DFT results

Si vacancy near the SiO2/Si0.75Ge0.25(001) interface (Si0.75Ge0.25 strained to Si), 5.0 Å from interface 1 on the Si0.75Ge0.25 side, at a site with 1 Ge and 3 Si nearest neighbours | r²SCAN (remark: one site in one model; not converged with the cell's size; the same calculation in HSE06 missed its lab check) | ε(-1/-2) − E_VBM, Si0.75Ge0.25: 0.54 eV